Q: What does a collision-limit estimate on PBE0-D3(BJ) give for the gas-phase reaction GeMe → Ge + Me (remark: not checked against measurements)?
A: The log10 of the upper limit to the high-pressure-limit rate constant (s⁻¹) at 200 °C is -12.0, the log10 of the upper limit to the high-pressure-limit rate constant (s⁻¹) at 300 °C is -7.2 and the log10 of the upper limit to the high-pressure-limit rate constant (s⁻¹) at 400 °C is -3.7.